Relaxed structures from a DFT study of these cases:
- tetrakis(dimethylamido)hafnium adsorbed on a full inhibitor layer of aniline (bound by aniline → C6H6N* + ½ H2; 3.9 per nm²) on Mo(110), with half a layer of O in threefold hollows (2×1)
- the reaction Hf(NMe2)4 → C8H23HfN4* + H* (by C-H scission, on the surface's metal atoms; Hf(NMe2)4 = tetrakis(dimethylamido)hafnium) at a full inhibitor layer of aniline (bound by aniline → C6H6N* + ½ H2; 3.9 per nm²) on Mo(110), with half a layer of O in threefold hollows (2×1)
- the reaction [C6H6N]* + Hf(NMe2)4 → NMe2* + [C6H6N]Hf(NMe2)3 (Hf(NMe2)4 = tetrakis(dimethylamido)hafnium) at a full inhibitor layer of aniline (bound by aniline → C6H6N* + ½ H2; 3.9 per nm²) on Mo(110), with half a layer of O in threefold hollows (2×1)
- the reaction Hf(NMe2)4 → HfC6H18N3* + C2H6N* (Hf(NMe2)4 = tetrakis(dimethylamido)hafnium) at a full inhibitor layer of aniline (bound by aniline → C6H6N* + ½ H2; 3.9 per nm²) on Mo(110), with half a layer of O in threefold hollows (2×1)
- tetrakis(dimethylamido)hafnium adsorbed on a full inhibitor layer of aniline (bound by aniline → C6H6N* + ½ H2; 3.9 per nm²), less one molecule per cell, on Mo(110), with half a layer of O in threefold hollows (2×1)
- the reaction Hf(NMe2)4 → C8H23HfN4* + H* (by C-H scission, on the surface's metal atoms; Hf(NMe2)4 = tetrakis(dimethylamido)hafnium) at a full inhibitor layer of aniline (bound by aniline → C6H6N* + ½ H2; 3.9 per nm²), less one molecule per cell, on Mo(110), with half a layer of O in threefold hollows (2×1)
- the reaction [C6H5N]H* + Hf(NMe2)4 → [C6H5N]Hf(NMe2)3* + HNMe2 (Hf(NMe2)4 = tetrakis(dimethylamido)hafnium) at a full inhibitor layer of aniline (bound by aniline → C6H6N* + ½ H2; 3.9 per nm²), less one molecule per cell, on Mo(110), with half a layer of O in threefold hollows (2×1)
- the reaction Hf(NMe2)4 → HfC6H18N3* + C2H6N* (Hf(NMe2)4 = tetrakis(dimethylamido)hafnium) at a full inhibitor layer of aniline (bound by aniline → C6H6N* + ½ H2; 3.9 per nm²), less one molecule per cell, on Mo(110), with half a layer of O in threefold hollows (2×1)

They can include metastable forms and reference structures, such as a clean host or a free molecule. Learned potentials proposed many of the starting structures, and made any amorphous part.

A slab (C50H66HfMo104N11O13), relaxed in r2SCAN+rVV10 with the first 52 atoms held:
245
Lattice="13.7045 0 0 -5.4097 13.2607 0 0 0 32.5" pbc="T T F"
Mo 2.164 0.51 6
Mo 9.016 0.51 6
Mo -0.361 1.53 6
Mo 6.492 1.53 6
Mo 3.967 2.55 6
Mo 10.819 2.55 6
Mo 1.443 3.57 6
Mo 8.295 3.57 6
Mo -1.082 4.59 6
Mo 5.77 4.59 6
Mo 3.246 5.61 6
Mo 10.098 5.61 6
Mo 0.721 6.63 6
Mo 7.573 6.63 6
Mo -1.803 7.65 6
Mo 5.049 7.65 6
Mo 2.525 8.671 6
Mo 9.377 8.671 6
Mo 0 9.691 6
Mo 6.852 9.691 6
Mo -2.525 10.711 6
Mo 4.328 10.711 6
Mo 1.803 11.731 6
Mo 8.655 11.731 6
Mo -0.721 12.751 6
Mo 6.131 12.751 6
Mo 0 0 8.223
Mo 6.852 0 8.223
Mo 4.328 1.02 8.223
Mo 11.18 1.02 8.223
Mo 1.803 2.04 8.223
Mo 8.655 2.04 8.223
Mo -0.721 3.06 8.223
Mo 6.131 3.06 8.223
Mo 3.606 4.08 8.223
Mo 10.459 4.08 8.223
Mo 1.082 5.1 8.223
Mo 7.934 5.1 8.223
Mo -1.443 6.12 8.223
Mo 5.41 6.12 8.223
Mo 2.885 7.14 8.223
Mo 9.737 7.14 8.223
Mo 0.361 8.161 8.223
Mo 7.213 8.161 8.223
Mo -2.164 9.181 8.223
Mo 4.688 9.181 8.223
Mo 2.164 10.201 8.223
Mo 9.016 10.201 8.223
Mo -0.361 11.221 8.223
Mo 6.492 11.221 8.223
Mo -2.885 12.241 8.223
Mo 3.967 12.241 8.223
Mo -0.321 1.531 10.434
Mo 10.847 2.551 10.398
Mo 8.282 3.571 10.445
Mo 5.805 4.59 10.423
Mo 3.257 5.613 10.43
Mo 0.762 6.648 10.418
Mo 7.598 6.643 10.445
Mo -1.799 7.644 10.448
Mo 2.554 8.677 10.448
Mo 9.419 8.669 10.412
Mo 6.847 9.696 10.439
Mo 1.819 11.72 10.434
Mo -0.724 12.749 10.45
Mo 6.157 12.765 10.449
Mo 2.18 0.51 10.484
Mo 9.024 0.513 10.452
Mo 6.482 1.527 10.479
Mo 3.978 2.562 10.461
Mo 1.449 3.583 10.46
Mo -1.048 4.596 10.455
Mo 10.093 5.605 10.487
Mo 5.04 7.646 10.488
Mo 0.014 9.695 10.508
Mo -2.499 10.722 10.473
Mo 4.353 10.713 10.45
Mo 8.669 11.726 10.495
Mo 7.416 8.12 12.525
Mo 6.855 0.073 12.606
Mo 11.378 1.019 12.595
Mo 8.811 2.027 12.58
Mo -0.737 3.099 12.628
Mo 3.786 4.028 12.558
Mo 10.424 4.109 12.641
Mo -1.247 6.096 12.574
Mo 8.993 10.217 12.645
Mo 4.004 12.288 12.634
Mo 1.19 5.145 12.699
Mo 7.894 5.066 12.743
Mo 5.383 6.152 12.658
Mo 2.856 7.149 12.728
Mo 9.806 7.132 12.748
Mo 0.365 8.18 12.652
Mo -2.201 9.136 12.733
Mo 2.365 10.23 12.713
Mo -0.227 11.208 12.726
Mo 6.473 11.229 12.744
Mo -2.707 12.183 12.685
Mo 0.067 0.045 12.778
Mo 4.298 0.992 12.766
Mo 1.763 2.04 12.753
Mo 6.203 3.088 12.757
Mo 4.755 9.224 12.771
H 10.269 2.336 13.689
O 8.445 0.418 13.813
O 0.802 3.537 13.825
O -1.676 4.506 13.801
O 6.984 6.613 13.804
O -0.575 9.537 13.848
O -3.16 10.57 13.85
O 5.955 1.404 13.885
O 3.401 2.529 13.866
O 9.53 5.476 13.892
O 4.504 7.526 13.871
O 1.955 8.592 13.863
O 8.125 11.606 13.884
O 5.55 12.728 13.865
N 2.274 5.847 14.417
N -2.779 7.836 14.442
N 5.918 9.929 14.43
N 1.35 11.354 14.36
H 1.978 12.161 14.37
N -1.52 12.819 14.43
N 1.023 0.934 14.463
N 7.226 3.879 14.475
H 6.833 9.499 14.582
H -0.526 12.609 14.56
H 3.205 5.495 14.652
H -1.855 7.455 14.658
H 1.82 0.399 14.799
H 8.101 3.447 14.772
H -0.248 5.35 15.25
H 8.31 7.811 15.173
H 4.732 3.356 15.297
H 3.458 9.625 15.516
H 11.113 2.906 15.597
C 6.578 4.406 15.625
C 1.68 6.228 15.644
H 9.963 0.984 15.687
C 0.447 1.441 15.672
C -3.34 8.214 15.681
C 5.485 10.322 15.721
H 7.197 13.217 15.74
H 0.53 9.175 15.836
C 1.066 11.249 15.75
H -3.293 11.3 15.808
C -1.985 13.001 15.787
H 1.892 3.004 15.876
C 5.259 4.061 15.927
C 8.99 8.187 15.928
H 7.01 0.052 16.002
C 0.356 5.909 15.953
H 4.655 1.467 16.067
H 10.002 4.2 16.117
H 8.259 5.604 16.213
C 4.188 10.085 16.174
H 7.432 11.056 16.239
C 13.08 0.777 16.266
C 1.061 2.499 16.348
H 3.476 7.168 16.344
C 0.626 10.094 16.395
C -2.906 12.134 16.378
C 3.932 0.81 16.531
C 10.631 3.372 16.455
C 7.253 5.291 16.47
H -1.423 8.633 16.526
C 1.275 12.409 16.513
C 2.463 6.882 16.604
C 6.425 10.876 16.6
C 9.586 1.264 16.673
C -2.485 8.599 16.721
C 4.623 4.594 17.043
H 11.413 3.769 17.105
H 8.995 0.527 17.218
N 9.82 2.404 17.203
C -0.156 6.205 17.212
C 8.492 8.562 17.17
H 3.597 4.312 17.256
H 7.422 8.546 17.33
H -1.185 5.945 17.432
C 3.852 10.369 17.492
C 12.68 1.123 17.551
C 0.625 2.867 17.611
C 6.606 5.831 17.574
C -3.324 12.358 17.686
C 3.506 1.02 17.833
C 0.348 10.138 17.757
H 2.849 10.159 17.835
C 5.29 5.492 17.867
C 1.952 7.145 17.865
C 6.085 11.147 17.915
C 1.033 12.425 17.874
H 11.89 0.553 18.022
C -2.985 8.96 17.96
H 1.109 3.692 18.123
H -4.049 11.682 18.123
C -0.406 2.167 18.229
H 7.136 6.535 18.2
C 0.64 6.798 18.182
C 9.346 8.95 18.194
H 0 9.236 18.242
H 6.618 0.075 18.433
C 2.582 0.164 18.419
H 3.874 1.88 18.382
H 7.02 3.438 18.442
C 4.794 10.889 18.372
C 0.541 11.291 18.506
H 5.985 2.026 18.608
H 2.577 7.646 18.597
H 6.842 11.541 18.586
H 4.787 5.93 18.722
H -2.301 9.283 18.737
H 10.674 6.185 18.831
H -0.723 2.428 19.233
C 6.597 2.735 19.176
H 11.468 4.634 19.175
H 0.241 7.002 19.17
H 8.948 9.25 19.157
H 2.233 0.345 19.43
Hf 9.401 2.825 19.375
H 4.527 11.066 19.408
C 10.754 5.374 19.567
H 0.316 11.302 19.567
H 10.074 0.142 19.723
H 5.933 3.322 19.824
N 9.459 4.764 19.836
N 7.647 2.07 19.933
H 8.466 6.619 19.911
H 11.755 0.127 20.261
C 10.754 0.503 20.507
C 8.545 5.684 20.477
H 11.201 5.787 20.482
H 6.493 0.42 20.566
N 10.733 1.953 20.591
H 7.55 5.243 20.554
C 7.148 1.2 20.972
H 10.437 0.037 21.45
H 7.977 0.716 21.491
H 12.652 2.141 21.45
H 8.891 5.94 21.488
C 11.613 2.456 21.621
H 11.585 3.546 21.649
H 6.563 1.765 21.71
H 11.318 2.082 22.611

A slab (C44H60HfMo104N10O13), relaxed in r2SCAN+rVV10 with the first 52 atoms held:
232
Lattice="13.7045 0 0 -5.4097 13.2607 0 0 0 32.5" pbc="T T F"
Mo 2.164 0.51 6
Mo 9.016 0.51 6
Mo -0.361 1.53 6
Mo 6.492 1.53 6
Mo 3.967 2.55 6
Mo 10.819 2.55 6
Mo 1.443 3.57 6
Mo 8.295 3.57 6
Mo -1.082 4.59 6
Mo 5.77 4.59 6
Mo 3.246 5.61 6
Mo 10.098 5.61 6
Mo 0.721 6.63 6
Mo 7.573 6.63 6
Mo -1.803 7.65 6
Mo 5.049 7.65 6
Mo 2.525 8.671 6
Mo 9.377 8.671 6
Mo 0 9.691 6
Mo 6.852 9.691 6
Mo -2.525 10.711 6
Mo 4.328 10.711 6
Mo 1.803 11.731 6
Mo 8.655 11.731 6
Mo -0.721 12.751 6
Mo 6.131 12.751 6
Mo 0 0 8.223
Mo 6.852 0 8.223
Mo 4.328 1.02 8.223
Mo 11.18 1.02 8.223
Mo 1.803 2.04 8.223
Mo 8.655 2.04 8.223
Mo -0.721 3.06 8.223
Mo 6.131 3.06 8.223
Mo 3.606 4.08 8.223
Mo 10.459 4.08 8.223
Mo 1.082 5.1 8.223
Mo 7.934 5.1 8.223
Mo -1.443 6.12 8.223
Mo 5.41 6.12 8.223
Mo 2.885 7.14 8.223
Mo 9.737 7.14 8.223
Mo 0.361 8.161 8.223
Mo 7.213 8.161 8.223
Mo -2.164 9.181 8.223
Mo 4.688 9.181 8.223
Mo 2.164 10.201 8.223
Mo 9.016 10.201 8.223
Mo -0.361 11.221 8.223
Mo 6.492 11.221 8.223
Mo -2.885 12.241 8.223
Mo 3.967 12.241 8.223
Mo 2.198 0.523 10.426
Mo -0.362 1.534 10.446
Mo 3.996 2.565 10.448
Mo 10.859 2.562 10.424
Mo -1.05 4.605 10.448
Mo 5.814 4.591 10.426
Mo 3.241 5.619 10.445
Mo 0.756 6.642 10.431
Mo -1.803 7.65 10.45
Mo 9.415 8.674 10.429
Mo 6.848 9.687 10.442
Mo 4.356 10.712 10.438
Mo 1.822 11.734 10.404
Mo -0.729 12.759 10.446
Mo 9.042 0.51 10.469
Mo 6.488 1.52 10.495
Mo 1.438 3.569 10.489
Mo 8.292 3.566 10.453
Mo 10.092 5.607 10.492
Mo 7.605 6.64 10.451
Mo 5.039 7.649 10.492
Mo 2.549 8.687 10.458
Mo -0.005 9.697 10.476
Mo -2.514 10.721 10.464
Mo 8.669 11.733 10.47
Mo 6.136 12.764 10.465
Mo 3.795 4.051 12.538
Mo -1.252 6.092 12.549
Mo 7.394 8.125 12.543
Mo 8.838 2.009 12.582
Mo 2.305 10.203 12.585
Mo 9 10.205 12.649
Mo -0.225 11.19 12.596
Mo -5.248 13.225 12.587
Mo 4.286 0.992 12.749
Mo 11.259 1.05 12.731
Mo 1.776 2.071 12.659
Mo -0.749 3.032 12.736
Mo 10.434 4.098 12.664
Mo 7.9 5.058 12.742
Mo 5.378 6.142 12.663
Mo 2.841 7.113 12.749
Mo 0.338 8.18 12.675
Mo -2.218 9.149 12.744
Mo 6.43 11.188 12.726
Mo 3.929 12.241 12.663
Mo -2.812 12.288 12.729
Mo 1.39 13.251 12.668
Mo 6.19 3.083 12.772
Mo 1.143 5.131 12.778
Mo 9.806 7.156 12.782
Mo 4.765 9.195 12.782
O 8.425 0.421 13.793
O 3.38 2.543 13.803
O -1.67 4.563 13.807
O 6.981 6.594 13.803
O 1.944 8.664 13.824
O -0.535 9.634 13.825
O -3.141 10.636 13.842
O 8.095 11.638 13.798
O 5.504 12.667 13.845
O 5.945 1.387 13.873
O 0.897 3.436 13.877
O 9.55 5.465 13.878
O 4.496 7.503 13.88
N 12.33 1.792 14.434
N 7.268 3.848 14.464
N 2.181 5.914 14.479
N -2.855 7.947 14.483
N 5.866 9.969 14.454
N -1.832 13.083 14.464
H -0.489 1.381 14.744
H 6.749 9.536 14.732
H 8.144 3.417 14.767
H 3.052 5.48 14.785
H -1.984 7.534 14.815
H -0.985 12.633 14.813
H -0.415 5.738 15.233
H 9.84 1.254 15.336
H 4.703 3.61 15.272
H 8.308 7.518 15.291
H -4.303 12.418 15.292
H 3.412 9.487 15.46
C 2.872 0.347 15.595
C 11.695 2.318 15.598
C 6.671 4.41 15.628
C 1.571 6.469 15.637
C 10.187 8.525 15.604
C 5.295 10.515 15.643
C 10.374 1.998 15.914
C 5.313 4.244 15.905
C 0.202 6.351 15.881
C 8.842 8.263 15.868
C -3.844 13.205 15.876
H 6.101 0.339 15.979
C 4.005 10.182 16.043
H 1.922 12.336 16.025
H 7.055 11.646 16.091
H 4.513 1.571 16.231
H -0.258 3.404 16.186
H -1.777 9.607 16.211
H 8.518 5.27 16.294
C 3.5 1.258 16.446
C -1.287 3.17 16.436
H 3.434 7.233 16.374
C -2.816 9.4 16.437
C 6.059 11.384 16.429
C 7.464 5.144 16.514
C 2.372 7.137 16.568
C 1.383 13.069 16.644
H 0.376 10.649 16.669
H -1.026 11.738 16.746
C 8.199 8.899 16.928
C 0.881 0.489 16.96
H 7.534 0.53 16.997
C 9.771 2.575 17.028
C 4.752 4.835 17.034
C -0.361 6.928 17.018
H 7.154 8.682 17.123
H 13.567 0.174 17.161
H 3.696 4.696 17.237
H -1.426 6.823 17.195
C 3.49 10.713 17.222
H 8.745 2.318 17.266
C -0.158 11.367 17.313
C 2.821 1.777 17.54
C -3.464 10.032 17.487
H 2.48 10.463 17.518
C 11.811 3.73 17.551
C 6.898 5.728 17.638
C 5.535 11.909 17.599
C 1.809 7.68 17.712
C 8.89 9.795 17.731
C 1.502 1.412 17.792
C 10.477 3.452 17.84
N 0.714 12.432 17.759
C 5.537 5.588 17.898
C 0.437 7.597 17.936
C 4.244 11.576 18.003
H -2.923 10.742 18.101
H 3.325 2.479 18.194
H -1.324 4.399 18.185
H -0.554 10.797 18.163
H 6.128 12.594 18.196
H 7.525 6.304 18.308
H 2.452 8.181 18.427
H 8.382 10.307 18.54
H 0.966 1.835 18.633
H 7.393 3.091 18.647
H 5.797 2.349 18.709
H 9.997 3.908 18.699
H 5.095 6.051 18.773
H -0.001 8.034 18.826
H 3.824 11.991 18.914
C 6.673 2.61 19.321
H 1.67 10.001 19.431
Hf 0.68 13.044 19.705
H -3.07 12.607 19.8
N 7.216 1.436 19.976
H 6.345 3.376 20.041
H 9.223 2.076 20.128
H -1.778 11.42 20.065
N 4.202 0.153 20.419
C -2.201 12.362 20.432
H 2.796 1.734 20.503
C 1.799 10.173 20.5
H 2.851 9.959 20.749
C 8.397 1.715 20.757
N 1.422 11.523 20.833
C 3.693 1.362 21.023
H 4.444 2.155 21.002
H 1.184 9.434 21.039
H 8.737 0.81 21.264
H -2.577 12.169 21.449
H 8.207 2.483 21.522
H 3.406 1.201 22.074
C 1.456 11.767 22.262
H 1.141 12.792 22.49
H 2.468 11.638 22.674
H 0.786 11.089 22.812

A slab (C44H60HfMo104N10O13), relaxed in r2SCAN+rVV10 with the first 52 atoms held:
232
Lattice="13.7045 0 0 -5.4097 13.2607 0 0 0 32.5" pbc="T T F"
Mo 2.164 0.51 6
Mo 9.016 0.51 6
Mo -0.361 1.53 6
Mo 6.492 1.53 6
Mo 3.967 2.55 6
Mo 10.819 2.55 6
Mo 1.443 3.57 6
Mo 8.295 3.57 6
Mo -1.082 4.59 6
Mo 5.77 4.59 6
Mo 3.246 5.61 6
Mo 10.098 5.61 6
Mo 0.721 6.63 6
Mo 7.573 6.63 6
Mo -1.803 7.65 6
Mo 5.049 7.65 6
Mo 2.525 8.671 6
Mo 9.377 8.671 6
Mo 0 9.691 6
Mo 6.852 9.691 6
Mo -2.525 10.711 6
Mo 4.328 10.711 6
Mo 1.803 11.731 6
Mo 8.655 11.731 6
Mo -0.721 12.751 6
Mo 6.131 12.751 6
Mo 0 0 8.223
Mo 6.852 0 8.223
Mo 4.328 1.02 8.223
Mo 11.18 1.02 8.223
Mo 1.803 2.04 8.223
Mo 8.655 2.04 8.223
Mo -0.721 3.06 8.223
Mo 6.131 3.06 8.223
Mo 3.606 4.08 8.223
Mo 10.459 4.08 8.223
Mo 1.082 5.1 8.223
Mo 7.934 5.1 8.223
Mo -1.443 6.12 8.223
Mo 5.41 6.12 8.223
Mo 2.885 7.14 8.223
Mo 9.737 7.14 8.223
Mo 0.361 8.161 8.223
Mo 7.213 8.161 8.223
Mo -2.164 9.181 8.223
Mo 4.688 9.181 8.223
Mo 2.164 10.201 8.223
Mo 9.016 10.201 8.223
Mo -0.361 11.221 8.223
Mo 6.492 11.221 8.223
Mo -2.885 12.241 8.223
Mo 3.967 12.241 8.223
Mo 2.197 0.522 10.426
Mo -0.363 1.534 10.448
Mo 3.995 2.565 10.448
Mo 10.858 2.562 10.423
Mo -1.051 4.603 10.45
Mo 5.814 4.591 10.425
Mo 3.241 5.62 10.444
Mo 0.757 6.641 10.43
Mo -1.802 7.648 10.449
Mo 9.415 8.673 10.428
Mo 6.848 9.687 10.442
Mo 4.356 10.712 10.437
Mo 1.821 11.734 10.403
Mo -0.731 12.759 10.448
Mo 9.042 0.51 10.469
Mo 6.487 1.521 10.494
Mo 1.436 3.569 10.49
Mo 8.291 3.565 10.454
Mo 10.091 5.606 10.494
Mo 7.602 6.639 10.45
Mo 5.039 7.649 10.494
Mo 2.548 8.686 10.458
Mo -0.006 9.696 10.476
Mo -2.517 10.721 10.465
Mo 8.669 11.733 10.473
Mo 6.135 12.764 10.466
Mo 3.795 4.056 12.535
Mo -1.248 6.088 12.549
Mo 7.399 8.123 12.541
Mo 8.837 2.008 12.58
Mo 2.31 10.203 12.58
Mo -0.23 11.19 12.596
Mo -5.249 13.225 12.59
Mo 11.259 1.051 12.731
Mo 1.776 2.071 12.66
Mo -0.749 3.033 12.74
Mo 10.435 4.095 12.664
Mo 7.899 5.058 12.742
Mo 5.382 6.145 12.665
Mo 2.846 7.117 12.747
Mo 0.342 8.18 12.674
Mo -2.215 9.15 12.74
Mo 9.005 10.203 12.652
Mo 6.434 11.187 12.727
Mo 3.932 12.241 12.663
Mo -2.812 12.287 12.737
Mo 1.388 13.25 12.667
Mo 4.287 0.989 12.75
Mo 6.185 3.089 12.775
Mo 1.144 5.135 12.782
Mo 9.802 7.153 12.776
Mo 4.76 9.202 12.786
O 8.421 0.416 13.789
O 3.386 2.549 13.795
O -1.671 4.563 13.809
O 6.986 6.598 13.805
O 1.947 8.667 13.823
O -0.533 9.632 13.822
O -3.137 10.627 13.849
O 8.097 11.638 13.799
O 5.509 12.666 13.844
O 5.95 1.389 13.87
O 0.902 3.436 13.879
O 9.551 5.464 13.874
O 4.501 7.507 13.879
N 12.324 1.797 14.436
N 7.267 3.85 14.47
N 2.191 5.922 14.477
N -2.833 7.916 14.463
N 5.865 9.969 14.462
N -1.84 13.094 14.47
H 6.745 9.524 14.729
H -0.499 1.387 14.758
H 8.141 3.411 14.766
H 3.065 5.496 14.784
H -1.956 7.491 14.769
H -1.008 12.628 14.835
H 9.834 1.196 15.297
H 4.685 3.753 15.261
H -0.372 5.633 15.285
H 8.309 7.596 15.307
H -4.263 12.349 15.351
H 3.362 9.7 15.456
C 2.848 0.381 15.581
C 11.661 2.3 15.596
C 6.695 4.426 15.637
C 1.578 6.482 15.633
C -3.449 8.472 15.619
C 5.334 10.545 15.654
H 5.919 0.271 15.948
C 10.346 1.94 15.893
C 5.328 4.341 15.907
C 0.224 6.286 15.913
C 8.905 8.274 15.907
C -3.849 13.194 15.885
C 4.012 10.34 16.043
H 4.423 1.724 16.14
H 7.195 11.49 16.13
H -0.333 3.428 16.219
H -1.627 9.396 16.235
H 8.585 5.175 16.32
H 3.402 7.397 16.291
H 2.089 12.828 16.282
C 3.42 1.385 16.363
H 0.694 10.739 16.38
C 12.349 3.158 16.456
C 7.525 5.101 16.537
C 2.355 7.235 16.519
C -2.671 9.247 16.48
C 6.173 11.329 16.454
H -0.899 11.505 16.504
C 6.61 0.009 16.758
C 0.834 0.533 16.912
C 9.717 2.473 17.014
C 4.798 4.953 17.039
C 8.337 8.88 17.027
H 13.534 0.187 17.126
C -0.345 6.852 17.051
C 0.001 11.236 17.081
H 6.909 0.955 17.221
H 8.695 2.189 17.228
H 3.734 4.883 17.233
H 7.288 8.715 17.245
C 3.542 10.918 17.219
H -1.397 6.685 17.257
C 2.695 1.969 17.392
H 2.516 10.761 17.525
C 11.721 3.666 17.584
C -3.239 9.839 17.596
C 5.693 11.905 17.618
C 1.391 1.563 17.658
C 6.991 5.699 17.668
C 1.784 7.782 17.658
N 0.593 12.383 17.727
H -0.309 10.486 17.815
C 10.396 3.338 17.862
C 5.623 5.641 17.92
C 0.429 7.602 17.926
C 9.11 9.671 17.868
H 3.156 2.748 17.989
C 4.37 11.706 18.004
H -1.436 4.332 18.242
H -2.62 10.45 18.244
H 6.347 12.522 18.226
H 7.648 6.23 18.348
H 2.403 8.364 18.331
H 0.82 2.033 18.45
H 9.899 3.749 18.733
H 8.66 10.148 18.732
H 5.205 6.119 18.798
H -0.018 8.034 18.814
H 7.191 2.867 18.917
H 3.978 12.16 18.908
H 3.191 0.136 19.16
H 8.006 1.363 19.389
H -3.206 11.999 19.564
C 7.29 2.126 19.726
Hf 0.469 12.793 19.736
H 4.887 3.285 19.774
H 1.368 10.038 19.769
C -2.461 12.699 19.97
N 6.016 1.527 20.071
H 3.103 10.148 20.096
N -1.27 12.025 20.444
C 5.06 2.506 20.532
C 2.107 10.392 20.497
H 7.749 2.635 20.587
N 1.944 11.809 20.742
H 2.45 0.015 20.766
H 4.103 2.031 20.758
H -2.208 10.22 21.018
H 5.407 3.014 21.445
H 1.968 9.803 21.417
C -1.558 11.008 21.427
H 3.942 12.151 21.363
C 2.904 12.309 21.699
H -0.634 10.542 21.774
H 8.172 0.119 21.862
H -2.073 11.427 22.305
H 2.804 11.806 22.672

A slab (C36H36Mo104N6O13), relaxed in r2SCAN+rVV10 with the first 52 atoms held:
195
Lattice="13.7045 0 0 -5.4097 13.2607 0 0 0 27.5" pbc="T T F"
Mo 2.164 0.51 6
Mo 9.016 0.51 6
Mo -0.361 1.53 6
Mo 6.492 1.53 6
Mo 3.967 2.55 6
Mo 10.819 2.55 6
Mo 1.443 3.57 6
Mo 8.295 3.57 6
Mo -1.082 4.59 6
Mo 5.77 4.59 6
Mo 3.246 5.61 6
Mo 10.098 5.61 6
Mo 0.721 6.63 6
Mo 7.573 6.63 6
Mo -1.803 7.65 6
Mo 5.049 7.65 6
Mo 2.525 8.671 6
Mo 9.377 8.671 6
Mo 0 9.691 6
Mo 6.852 9.691 6
Mo -2.525 10.711 6
Mo 4.328 10.711 6
Mo 1.803 11.731 6
Mo 8.655 11.731 6
Mo -0.721 12.751 6
Mo 6.131 12.751 6
Mo 0 0 8.223
Mo 6.852 0 8.223
Mo 4.328 1.02 8.223
Mo 11.18 1.02 8.223
Mo 1.803 2.04 8.223
Mo 8.655 2.04 8.223
Mo -0.721 3.06 8.223
Mo 6.131 3.06 8.223
Mo 3.606 4.08 8.223
Mo 10.459 4.08 8.223
Mo 1.082 5.1 8.223
Mo 7.934 5.1 8.223
Mo -1.443 6.12 8.223
Mo 5.41 6.12 8.223
Mo 2.885 7.14 8.223
Mo 9.737 7.14 8.223
Mo 0.361 8.161 8.223
Mo 7.213 8.161 8.223
Mo -2.164 9.181 8.223
Mo 4.688 9.181 8.223
Mo 2.164 10.201 8.223
Mo 9.016 10.201 8.223
Mo -0.361 11.221 8.223
Mo 6.492 11.221 8.223
Mo -2.885 12.241 8.223
Mo 3.967 12.241 8.223
Mo 2.174 0.508 10.424
Mo 10.855 2.566 10.417
Mo -1.059 4.613 10.446
Mo 3.265 5.592 10.446
Mo 0.753 6.625 10.411
Mo 7.602 6.644 10.442
Mo -1.797 7.655 10.442
Mo 9.421 8.678 10.426
Mo 6.855 9.701 10.443
Mo -2.506 10.715 10.444
Mo 4.353 10.716 10.433
Mo 1.824 11.719 10.421
Mo -0.711 12.74 10.419
Mo 9.042 0.511 10.471
Mo -0.374 1.531 10.455
Mo 6.499 1.513 10.49
Mo 4.002 2.536 10.468
Mo 1.457 3.572 10.495
Mo 8.289 3.569 10.459
Mo 5.802 4.579 10.453
Mo 10.094 5.612 10.496
Mo 5.053 7.649 10.477
Mo 2.541 8.671 10.465
Mo -0.003 9.688 10.482
Mo 8.67 11.738 10.498
Mo 6.148 12.768 10.478
Mo -1.232 6.109 12.55
Mo 7.417 8.141 12.532
Mo 4.331 1.043 12.635
Mo 8.841 2.027 12.582
Mo 1.792 2.098 12.601
Mo 5.429 6.164 12.643
Mo 2.875 7.171 12.641
Mo 2.328 10.212 12.603
Mo 9.017 10.223 12.647
Mo -0.273 11.239 12.633
Mo 6.802 0.004 12.669
Mo 11.275 1.064 12.738
Mo -0.772 3.054 12.725
Mo 3.798 4.134 12.735
Mo 10.429 4.116 12.663
Mo 1.185 5.132 12.704
Mo 0.351 8.183 12.669
Mo 4.754 9.213 12.742
Mo -2.732 12.271 12.699
Mo 3.945 12.258 12.652
Mo -5.268 13.24 12.7
Mo 6.183 3.139 12.802
Mo 7.913 5.076 12.751
Mo 9.81 7.182 12.774
Mo -2.201 9.176 12.757
Mo 6.42 11.176 12.768
O 8.424 0.434 13.791
O 3.399 2.381 13.827
O 0.865 3.454 13.81
O -1.654 4.605 13.79
O 7.007 6.637 13.809
O 4.485 7.497 13.832
O 1.967 8.606 13.813
O -0.494 9.652 13.821
O 8.073 11.57 13.822
O 5.919 1.398 13.851
O 9.573 5.495 13.871
O -3.08 10.647 13.851
O 5.528 12.687 13.866
N 1.576 0.087 14.361
N 2.685 5.253 14.35
H 2.242 0.855 14.481
N 12.276 1.897 14.45
N 7.269 3.904 14.484
H 3.304 6.053 14.532
N -2.74 7.875 14.458
N 5.806 9.909 14.484
H -1.896 7.332 14.645
H -0.542 1.542 14.809
H 8.118 3.403 14.757
H 6.585 9.322 14.776
H 8.752 9.336 15.078
H 3.972 11.834 15.171
H 9.856 1.107 15.322
C 11.547 2.415 15.569
H 4.805 3.706 15.573
C 4.875 9.911 15.558
H 2.514 2.92 15.737
C 6.789 4.519 15.684
C 2.118 5.024 15.657
C -3.274 8.161 15.733
C 3.915 10.915 15.736
C -4.044 12.923 15.721
H 7.5 12.949 15.705
C 10.276 1.93 15.884
H 1.643 7.11 15.883
C 9.275 8.92 15.931
H -0.606 3.79 16.111
C 5.482 4.343 16.131
H 8.691 5.432 16.08
H -1.931 12.755 16.052
C 2.109 3.769 16.266
H 5.602 8.021 16.298
C 8.395 12.836 16.304
C 12.118 3.41 16.364
C 7.68 5.286 16.441
C 1.622 6.13 16.353
C 4.867 8.811 16.428
C -2.912 12.716 16.516
H -1.719 7.047 16.716
C 2.935 10.786 16.716
H 2.199 11.574 16.828
C -2.61 7.653 16.858
C 9.573 2.458 16.965
H 8.586 2.073 17.197
C 8.808 9.179 17.21
C 5.07 4.936 17.323
H 7.916 9.781 17.334
C 11.418 3.917 17.449
C 3.895 8.698 17.407
C 2.91 9.675 17.546
C 1.617 3.627 17.557
C 7.266 5.864 17.63
C 1.134 5.979 17.646
C 10.141 3.453 17.75
H 4.057 4.782 17.672
C 8.274 12.593 17.666
C -3.042 12.463 17.873
H 1.617 2.644 18.015
H 3.893 7.824 18.047
H -1.832 4.691 18.056
C 5.959 5.691 18.076
C -3.079 7.916 18.136
H 7.284 12.545 18.104
H 7.968 6.459 18.201
H 0.763 6.849 18.177
C 1.131 4.729 18.255
C 9.482 8.687 18.321
H 2.141 9.573 18.302
H -2.155 12.302 18.474
C -4.303 12.412 18.458
H 9.59 3.867 18.585
H 5.638 6.138 19.01
H -2.547 7.514 18.991
H 0.75 4.61 19.262
H 9.118 8.899 19.319
H -4.405 12.221 19.519
